| compound | system | theory | remark | core-level O 1s binding-energy shift (relative to its element's mean in the defect-free film) [eV] |
|---|---|---|---|---|
| a-InGaZnO₄ | O atom (of a hydroxyl; neighbours Zn at 1.92 Å (which has 3 O), Zn at 2.15 Å (5 O), In at 2.18 Å (7 O); H at 0.989 Å; 0.99 Å from the defect) at interstitial H (charge -1; as a hydroxyl; nearest metals Zn at 2.5 Å, Zn at 2.6 Å, In at 2.6 Å, In at 2.8 Å and Ga at 2.9 Å) | LAK ΔSCF on r2SCAN geometries | a learned potential made the glass; metals trap two of the electrons, and in HSE06 such forms are almost never as stable as charge +1; includes a lasting rearrangement of the glass; without the cell's charged background, about 0.2 eV higher per unit of positive charge | 0.74 |